Calculated properties

Calculations on an O atom (bonded to 2 In and 2 Ga at 1.86 to 2.18 Å) in amorphous 3:2:1 indium-gallium-zinc oxide (quenched sample no. 5, free of defects) with r2SCAN with semicore states (remark: such values missed their lab check; a learned potential made the glass) yield a quadrupole coupling C_Q of ¹⁷O of -1.96 MHz.
With r2SCAN, we obtain for a free-standing 0.59 nm thick (001) film of TaAs in I41md, #109 (4 atomic planes, different top and bottom terminations (top: Ta), ordered array of 8.4 O adatoms per nm² on the upper surface, at 300 K, current flow in the better-conducting in-plane ⟨100⟩ direction) (remark: not checked against measurements; for the clean film: magnetic here, unlike the bulk, perhaps spuriously) a ratio to the clean film's ballistic conductance (along the same crystal direction) of 1.23.
Calculations on bond cleavage in adsorbed CH2CHCHC yielding CHCHCHC* + H* on the Mo/Si termination of tetragonal MoSi2(110) with rev-vdW-DF2 (remark: this method missed its lab check) yield an activation barrier from the adsorbed reactant of 0.71 eV.
With r2SCAN on r2SCAN+rVV10 geometries, we obtain for the reaction Ge-Se + H2 → Ge-H + H-Se of one molecule with one Ge-Se bond in a-GeSe (single typical site: bond length 2.52 Å, Ge under attack with 3 Se neighbors, departing Se with 2 Ge neighbors and a bond angle of 109°) (remark: barely checked against measurements; a learned potential made the glass; probably about 0.2 eV too low, to judge by coupled cluster on molecules; the attacked bond doesn't fully break) an activation barrier (from the molecule's lowest state beside the bond) of 1.44 eV.
With r2SCAN+rVV10//rev-vdW-DF2, we obtain for the reaction Si2H6* → 2 SiH3* on Ni/Si-terminated NiSi(111) precovered with 1.9 (Cp) per nm² (surface cell area 1.54 nm²) (remark: not checked against measurements) a reaction energy (each species adsorbed separately) of -1.60 eV.
Calculations on the loss of one H atom from adsorbed N2H4 to the Ru(0001) surface, leaving NH2NH* and H*, at a C2H5 precoverage of 5.9 per nm² (surface cell area 1.02 nm²) with harmonic transition-state theory on rev-vdW-DF2 (remark: this method missed its lab check on clean surfaces' barriers; any barrier to entering the layer is left out) yield a log10 of the reaction probability per collision from the gas (300 °C, if the layer doesn't block it) of -3.7.
With HSE06, we obtain for the Tc_{Ti} defect in rutile (TiO2) (charge -2, spin 3/2, about Cs symmetry, nucleus: Ti with 6 O at 2.00 to 2.03 Å, 3.58 Å from the atom with the most spin) (remark: this charge is never the stable one) a net spin on the atom (in its Voronoi cell) of 0.729 electrons, a net s spin on the atom (in its PAW sphere) of 0.007 electrons, a net p spin on the atom (in its PAW sphere) of 0.007 electrons and a net d spin on the atom (in its PAW sphere) of 0.709 electrons.
With r2SCAN+rVV10, we obtain for the band of the antisymmetric deformation of CH3 bonded to O (2 modes per cell) at the reacting site after the step O-H* + Hf(MeCp)2Me(OMe) → O-Hf(MeCp)Me(OMe)* + MeCpH on OH-terminated α-cristobalite SiO2(101) with 4.9 single Si-OH groups per nm² (cell area 1.6 nm²) (remark: not checked against measurements; the product may have lower forms) an infrared intensity (per cell, field normal to the surface) of 2.4 km/mol.
With DD-PBE0 on HSE06 geometries, we obtain for Sn on C's site next to a vacancy of C in C in Fd-3m (charge -1, spin 1/2, about C2h symmetry, nucleus: Sn with 6 C at 2.08 to 2.09 Å, part of the defect, 2.09 Å from the atom with the most spin) (remark: the isotropic part lacks core polarization) an isotropic ¹¹⁹Sn hyperfine coupling a of 851 MHz and an axial ¹¹⁹Sn hyperfine coupling b (A∥ = a + 2b) of -16.4 MHz.
Calculations on a Zn atom (bonded to 5 O; 3.65 Å from the defect) at interstitial H (charge +1; as a hydroxyl; nearest metals Ga at 2.4 Å, Ga at 2.5 Å, Ga at 2.9 Å, Ga at 3.0 Å and Ga at 3.0 Å) in Ga-Zn-O in the amorphous phase (Ga:Zn at. ratio 5:1) with LAK on r2SCAN geometries (remark: such values missed their lab check; a learned potential made the glass) yield a quadrupole coupling C_Q of ⁶⁷Zn of -11.3 MHz.
Calculations on the reaction Al(Me-amd)(CH3)* → Al(Me-amd)* + CH3* on Cu(111) (Me-amd: N,N'-dimethylacetamidinate) with r2SCAN+rVV10//rev-vdW-DF2 (remark: this method puts whole depositions too far uphill) yield a reaction energy (each species adsorbed separately) of 0.52 eV.
Calculations on the (Sr_{Hf} + Va_{O}) complex in m-HfO2 (charge -1, spin 1/2, on the O site with 3 Hf at a mean 2.08 Å, about C1 symmetry, nucleus: O with 3 Hf at 2.06 to 2.13 Å, 2.13 Å from the atom with the most spin) with HSE06 yield an isotropic ¹⁷O hyperfine coupling a of -8.73 MHz, an axial ¹⁷O hyperfine coupling b (A∥ = a + 2b) of -2.45 MHz, a quadrupole coupling eQVzz/h of ¹⁷O of 0.81 MHz, a field-gradient asymmetry η of 0.83, a net spin on the atom (in its Voronoi cell) of 0.037 electrons and a net s spin on the atom (in its PAW sphere) of 0.001 electrons.
With r2SCAN+rVV10, we obtain for the etch step H(g) → H (on the site's neighbour Ge), with the surface's Ge-Ge parted (the first reaction of H• near the Ge-Ge back bond of (*Ge)3GeH) on H-Ge(111) surface with each top Ge atom singly terminated (1.25 nm² surface cell) a length of the new Ge-H bond in the product of 1.55 Å.
With binary-encounter-Bethe (BEB) theory on Hartree-Fock orbitals with an ωB97M-V threshold, we obtain for gaseous SnH3(hmds) (name: (bis(trimethylsilyl)amido)trihydridotin) (remark: not checked against measurements) an electron energy at the peak of the ionization cross section of 70 eV.
Calculations on the Ga_{Ti} defect in TaTiN2 in I41/amd, #141 (ordered phase of the alloy) with r2SCAN (remark: not checked against measurements) yield a solution energy (against bulk Ga and bulk Ti) of 3.98 eV.
Calculations on the aqueous cleavage of the Si-P bond of SiH2(OH)-PH2 (a cluster model of phosphorus-doped silicon) by acid hydrolysis with H3O⁺ (with 3 extra water molecules treated explicitly, 1 mol L⁻¹ etchant, direct pathway involving no adduct) with r2SCAN-D4/SMD//B3LYP-D4 (remark: this method missed its lab check; probably too high, as the hydronium must stay beside the bond) yield a Gibbs energy of the reactant complex relative to the separated reactants (25 °C) of 31.3 kJ/mol, a Gibbs energy of the first transition state relative to the separated reactants (H transfer, 25 °C) of 63.2 kJ/mol, a Gibbs energy of the intermediate relative to the separated reactants (with the bond whole, 25 °C) of 55.2 kJ/mol and a Gibbs energy of the product complex relative to the separated reactants (25 °C) of -34.6 kJ/mol.
With PBEsol ΔSCF on HSE06 geometries, we obtain for a Zn atom (bonded to 5 O at 1.94 to 2.29 Å; 3.4 Å from the defect's centre; 0.5 Å into the amorphous InGaZnO4 from the interface) at C on O's site with added H (charge +5; 2.7 Å into the amorphous InGaZnO4 from the interface) in a stack of a-Al2O3 on a-InGaZnO4 (remark: atoms' shifts narrowly missed their lab check; one small model of the interface; includes a wider rearrangement of the stack; atoms move off their sites) a core-level Zn 2p binding-energy shift (relative to the same atom without the defect) of 1.80 eV, an initial-state part of the Zn 2p shift (relative to the same atom without the defect) of 1.78 eV and a final-state (screening) part of the Zn 2p shift (relative to the same atom without the defect) of 0.02 eV.
With LAK on r2SCAN geometries, we obtain for a Zn atom (bonded to 4 O at 1.98 to 2.06 Å) in In-Zn-O in the amorphous phase (In:Zn at. ratio 1:2) (quenched sample no. 6, free of defects) (remark: such values missed their lab check; a learned potential made the glass) a quadrupole coupling C_Q of ⁶⁷Zn of 16.2 MHz.
Calculations on the loss of one H atom from adsorbed Rh(CH2CHCH2)(CO)2 to the Rh(211) surface, leaving Rh(CH2CHCH)(CO)2* and H*, at a CH2CHCH2 precoverage of 1.9 per nm² (surface cell area 1.07 nm²) with harmonic transition-state theory on RPBE//rev-vdW-DF2 (remark: may be too fast, as any rise to the separated fragments isn't counted) yield a log10 of the reaction probability per collision from the gas (300 °C, if the layer doesn't block it) of -1.1.
Calculations on the reaction Sc(acac)3* → Sc(acac)2* + acac* on Al/Sc-terminated Al3Sc(111) precovered with 15.3 Al per nm² (2.03 nm² cell, acac: acetylacetonate) with r2SCAN+rVV10//rev-vdW-DF2 (remark: the same calculation in rev-vdW-DF2 missed its lab check on clean surfaces' barriers; the surface itself rearranges; an adsorbed state may be short-lived; the barrier may be far too high, as the path may not begin at the reactant's lowest pose; DFT didn't follow the whole path) yield an activation barrier from the adsorbed reactant of 0.64 eV.
Calculations on the surface reaction PtHF5(ads) + H(ads) → PtF5(ads) + H2(ads) on Pt(111) with r2SCAN+rVV10//rev-vdW-DF2 (remark: this method puts whole depositions too far uphill) yield a reaction energy (each species adsorbed separately) of 0.85 eV.
Calculations on an O atom (neighbours Ga at 1.89 Å (which has 3 O), Zn at 2.01 Å (4 O), Zn at 2.03 Å (4 O), Zn at 2.03 Å (4 O); 3.18 Å from the defect) at an O vacancy holding one H (charge 0; as H on metal; the missing O was bonded to 2 Ga and 1 Zn; nearest metals Ga at 1.8 Å, Ga at 1.8 Å, Zn at 1.9 Å, Zn at 3.3 Å and Zn at 3.4 Å) in Ga-Zn-O in the amorphous phase (Ga:Zn at. ratio 1:5) with r2SCAN (remark: a learned potential made the glass; it may ionize in a larger cell; this form is never the stable one in HSE06) yield a net s spin on the atom (in its PAW sphere) of 0.005 electrons and a net p spin on the atom (in its PAW sphere) of 0.050 electrons.
With PBEsol ΔSCF on r2SCAN geometries, we obtain for the (Mg_{Hf} + Si_{Hf}) complex in ZrHfO4 in Pc, #7 (polar orthorhombic phase, Hf and Zr in alternate (001) planes, charge -2, atom: O with 1 Si at 1.69 Å, 2 Zr at 2.15 to 2.33 Å and 1 Mg at 2.19 Å, 1.7 Å from the defect) (remark: such values missed their lab check) a core-level O 1s binding-energy shift (relative to the same site in the perfect crystal) of 0.97 eV and a core-level O 1s binding-energy shift (relative to the mean over O's sites in the perfect crystal) of 0.75 eV.
With HSE06 on r2SCAN geometries, we obtain for crystalline Si3Ge (P-4m2) with 7.5×10²⁰ cm⁻³ of V impurities at 6.25% Ge-site occupancy (ordered-alloy model without spin-orbit coupling, periodic arrangement of neutral dopant atoms, undoped bulk r2SCAN cell dimensions) (remark: not checked against measurements) a computed band gap of the undoped host of 0.908 eV and a computed gap between the doped cell's filled and empty bands (at the sampled k-points) of 0.633 eV.